DFT results

Task: estimate the r2SCAN result for Nb$_5$V$_3$ in P4/mmm (on the lattice of V3Mo5).
Answer: refractive index at 193 nm 1.137 and extinction coefficient at 193 nm 3.212

Task: estimate the EAM (force field) result for Ni$_2$Pt$_3$Fe in P-1 (P-1 order).
Answer: volume 13 Å³ per atom

Q: What does evGW0@r²SCAN give for Sr$_2$OTe in P4/nmm (at 2 GPa)?
A: The theoretical band gap is 3.4 eV.

Task: estimate the RPA@r²SCAN result for ScInSi2 in P-3m1.
Answer: formation energy -0.1 eV per atom

Task: estimate the LDA result for AlGa$_2$N$_2$P in Imm2 (remark: without LO-TO splitting).
Answer: highest zone-center phonon frequency 679 cm⁻¹

Q: What does SevenNet-l3i5 (machine-learned potential) give for In$_3$Ni$_4$Y$_2$ in P-3m1 (remark: without LO-TO splitting)?
A: The highest zone-center phonon frequency is 187 cm⁻¹.

Task: estimate the PBEsol result for Sn$_3$Zn$_3$S$_4$Se$_2$ in C2/m.
Answer: density 5.667 g/cm³, mean distance to the nearest neighbour 2.622 Å, lattice constant a 16.90 Å, lattice constant b 3.852 Å, lattice constant c 7.776 Å and β of the conventional cell 103.9 °

Task: estimate the HSE06@PBE result for Mg4S2SeTe in P3m1 (+1% biaxial strain in the (0001) plane).
Answer: theoretical band gap 2.3 eV